Simulation summary

- cubic rocksalt (B1) GaN with magnesium and zirconium substituting 12.5% and 12.5% of the cations, respectively, relaxed lattice parameters and positions (zero stress), one Ga<sub>36</sub>Mg<sub>6</sub>Zr<sub>6</sub>N<sub>48</sub> SQS, no configurational averaging: HSE06 on r²SCAN+rVV10 geometries (remark: the same calculation in r2SCAN+rVV10 missed its lab check) ΔE relative to wurtzite 554.3 meV per formula unit
- Mo(OH)Cl<sub>4</sub>(ads) → MoOCl<sub>4</sub>(ads) + H(ads) on Si-terminated tetragonal MoSi<sub>2</sub>(112): rev-vdW-DF2 stretched O-H bond length in the TS geometry (bond breaking) 1.21 Å, TS imaginary mode frequency with a frozen slab (absolute value) 1051 1/cm, transition-state net Bader charge of the adsorbate -1.46 e, zero-point energy correction to the forward activation energy -0.18 eV
- amorphous form of InGaZnO<sub>4</sub>, O atom (bonded to 2 In and 1 Ga; to 2 In, 1 Ga and 1 Zn without the defect; 3.62 Å from the defect) at interstitial H (charge +1; as a hydroxyl; nearest metals Ga at 2.4 Å, In at 2.6 Å, Ga at 2.8 Å, Ga at 2.9 Å and Zn at 3.0 Å): r2SCAN meta-GGA (remark: such values missed their lab check; a learned potential made the glass; includes a lasting rearrangement of the glass) ¹⁷O quadrupolar coupling constant C_Q 4.92 MHz, quadrupolar asymmetry parameter η<sub>Q</sub> 0.32
- bare Ru(0001) slab, reaction C2F3O2* → CF3* + CO2 at a full inhibitor layer of CF3COOH (bound by CF3COOH → C2O2F3* + ½ H2; 6.3 per nm²), cell footprint 1.57 nm²: transition-state theory on rev-vdW-DF2//r²SCAN+rVV10 (remark: r2SCAN+rVV10 missed its lab check on layers' densities and losses; faster ways of decomposing weren't searched; other bonds change too; the loss may only thin the layer; with estimated vibrations) log10 of the net turnover frequency in s⁻¹ at 150 °C, neglecting competing reactions -10.3, log10 of the net turnover frequency in s⁻¹ at 250 °C, neglecting competing reactions -5.8, log10 of the net turnover frequency in s⁻¹ at 350 °C, neglecting competing reactions -2.8, log10 of the net turnover frequency in s⁻¹ at 450 °C, neglecting competing reactions -0.6
- bare W(110), C atom (bonded to H and 2 C, and to W of the surface; one of 3 alike) of intact adsorbed aniline, coverage 0.88 per nm²: RPBE ΔSCF on r²SCAN+rVV10 geometries (remark: not checked against measurements) C 1s core-level shift relative to C bonded to H and 2 C in gas-phase aniline (heavy-atom neighbors at 1.39 and 1.40 Å), with the work function of the adsorbate-free surface added -0.88 eV
- α-quartz SiO<sub>2</sub>, Re-on-Si substitution (Re<sub>Si</sub>), net magnetization 4 μB (q = -1), 3 μB (q = -2), metastable geometry for q = -1: HSE06 hybrid DFT transition level ε(-/2-) measured from the VBM 6.16 eV, transition level ε(-/2-) measured down from the CBM 1.66 eV
- freestanding (010)-oriented monoclinic HfO<sub>2</sub> (P21/c) thin film with a thickness of 6 cation layers, after adsorption of 1 NH<sub>3</sub> per 26 Å² on each of the two surfaces: one-shot HSE06 on r²SCAN+rVV10 orbitals and geometries (remark: not checked against measurements; sensitive to the arrangement of H; the k-mesh can miss a band edge) electron affinity measured from the bulk E<sub>C</sub> to the mean of the two surface vacuum levels 1.64 eV
- the aqueous cleavage of the Ge-H bond of Ge(SiH3)2(OH)-H (a cluster model of SiGe) by HF2⁻, 3 further explicit waters, etchant at 1 mol/L, an alternative to the lowest path found, associative path: r²SCAN-D4/SMD//B3LYP-D4 (remark: this method missed its lab check; rough, as a constrained structure stands in for a saddle; ωB97M-V's barriers for Ge and SiGe are far above those from measured etch rates) Gibbs energy of activation at 25 °C taken as the largest increase from the reactants or any preceding minimum 95.2 kJ/mol
- H-transfer step from adsorbed NH<sub>2</sub>NH to the Ir(211) surface, NH<sub>2</sub>NH* → NH<sub>2</sub>N* + H*: r²SCAN+rVV10//rev-vdW-DF2 (remark: the same calculation in rev-vdW-DF2 missed its lab check) activation energy from the adsorbed reactant 1.17 eV
- TeOF + O channel of gas-phase TeO<sub>2</sub>F dissociation: B2GP-PLYP-D3(BJ)//ωB97X-D3(BJ) (remark: not checked against measurements) energy required to break the bond at T = 0 K 2.39 eV
- the reaction PtCl* → Pt* + Cl* on Si-terminated PtSi(011) (axes b < a < c): rev-vdW-DF2 (remark: this method puts whole depositions too far uphill) reaction energy E<sub>rxn</sub>, non-interacting separate adsorbates -0.35 eV
- one fluorine atom substituting for silicon in the uppermost plane of the silicon-terminated (112) face of tetragonal WSi<sub>2</sub>, off-site relaxation of F: RPBE on rescaled rev-vdW-DF2 geometries (remark: the same calculation in rev-vdW-DF2 missed its lab check on pure metals) F_Si defect formation energy with chemical potentials fixed by gas-phase HF minus ½ H<sub>2</sub> for F and the elemental solid for Si -0.05 eV, seg. energy (ref. like site at depth 4.4 Å, negative favors this site) -3.80 eV
- t-phase HfO<sub>2</sub> (space group P42/nmc) with 6.25 cation% Ce, relaxed lattice parameters and positions (zero stress), one Hf<sub>30</sub>Ce<sub>2</sub>O<sub>64</sub> SQS, no configurational averaging: DFT (PBEsol) (remark: not checked against measurements) calculated energy band gap (counting any defect levels) 2.44 eV
- SiC (F-43m), antiphase domain boundary on (112), after in-plane rigid-body translation from the ideal structure, average of two inequivalent boundaries: r2SCAN meta-GGA (remark: not checked against measurements; the two boundaries charge each other, so it depends on their spacing) planar fault energy 2773 mJ/m²
- gas-phase oxidative addition Rh(EtCp) + Si2H6 → Rh(EtCp)(SiH3)2: collision theory for hard spheres 5 Å across (remark: not checked against measurements; no saddle was found, and the real rate may be far lower; needs a change of spin, so may be far slower; may be far slower at low pressure) log10 of the upper limit to the high-pressure rate constant (cm³ molecule⁻¹ s⁻¹) for the triplet pathway at 100 °C -9.5, log10 of the upper limit to the high-pressure rate constant (cm³ molecule⁻¹ s⁻¹) for the triplet pathway at 200 °C -9.4, log10 of the upper limit to the high-pressure rate constant (cm³ molecule⁻¹ s⁻¹) for the triplet pathway at 300 °C -9.4, log10 of the upper limit to the high-pressure rate constant (cm³ molecule⁻¹ s⁻¹) for the triplet pathway at 400 °C -9.4
- α-Al<sub>2</sub>O<sub>3</sub> (R-3c), Nb-on-Al substitution (Nb<sub>Al</sub>), charge state -1, 3 unpaired electrons: DFT (PBEsol) distance between Nb and its 3 nearest O neighbours 2.10 Å, stretching force constant between niobium and each of its 3 nearest oxygen atoms 12.1 eV/Å², 4th to 6th shortest Nb–O interatomic distance 2.16 Å, radial spring constant between niobium and the 4th to 6th closest oxygen atoms 8.8 eV/Å²
- amorphous In-Ga oxide (In:Ga = 3:1), O atom (bonded to 4 In at 2.11 to 2.19 Å), defect-free, quenched sample 4: r2SCAN meta-GGA (remark: such values missed their lab check; a learned potential made the glass) ¹⁷O quadrupolar coupling constant C_Q -1.07 MHz, quadrupolar asymmetry parameter η<sub>Q</sub> 0.76
- an isolated pair of neutral Nb and Ru atoms, lowest electronic state found, spin-unrestricted: scalar-relativistic Hartree-Fock (remark: unlike r2SCAN's) excess of α over β electrons at an interatomic distance of 1.1 Å 3
- Si, Zn–Zn defect pair (Zn<sub>Si</sub>–Zn<sub>Si</sub>), charge +1, spin 1/2, about C2h symmetry, nucleus: Si with 4 Si at 2.35 to 2.36 Å, 3.82 Å from the atom with the most spin, mean of 2 alike: DD-PBE0 on HSE06 geometries (remark: probably depends on the cell's size; sensitive to the k-mesh) local spin population from Voronoi analysis 0.014 electrons
- process e⁻ + MoF(OH) → MoF + OH⁻ (dissociative attachment, gas phase): CCSD(T)//ωB97X-D3(BJ) (remark: not checked against measurements) 0 K thermochemical threshold energy 2.45 eV
- BH<sub>2</sub>N(C(CH<sub>3</sub>)(NCH(CH<sub>3</sub>)<sub>2</sub>))(CH(CH<sub>3</sub>)<sub>2</sub>) adsorbed on the Cu(111) surface: r²SCAN+rVV10//rev-vdW-DF2 (remark: the same calculation in rev-vdW-DF2 missed its lab check on binding energies) G<sub>ads</sub> (harmonic), 10 Pa, 200 °C -0.07 eV, G<sub>ads</sub> (harmonic), 10 Pa, 300 °C 0.25 eV, G<sub>ads</sub> (harmonic), 10 Pa, 400 °C 0.57 eV
- aqueous cleavage of the Si-O bond of Si(OSi(OH)3)(OH)2-OSi(OH)3 (a cluster model of SiO2) by water, model with 3 extra explicit waters, reacting associatively in pure water: LC-ωPBE-D3(BJ)/SMD//B3LYP-D4 (remark: this method missed its lab check) Gibbs energy of activation at 25 °C taken as the largest increase from the reactants or any preceding minimum 79.6 kJ/mol, log10 of the per-bond transition state theory rate in s⁻¹ at 25 °C in pure H2O -1.2
- planar-constrained hexagonal h-Al<sub>0.83</sub>Sc<sub>0.17</sub>N with 4.17% of the cations replaced by La, relaxed lattice parameters and positions (zero stress), one Al<sub>38</sub>Sc<sub>8</sub>La<sub>2</sub>N<sub>48</sub> SQS, no configurational averaging: DFT (PBEsol) (remark: the same calculation in HSE06 missed its lab check) calculated energy band gap (counting any defect levels) 2.18 eV
- one N<sub>2</sub> molecule on suspended single-layer h-BN with a tetravacancy (one N plus its three neighbors) whose 6 edge atoms are substituted with O, at its physisorption site: r²SCAN+rVV10 N-N bond length in the molecule 1.099 Å, largest sheet-atom displacement 0.08 Å, net spin moment 0.00 Bohr magnetons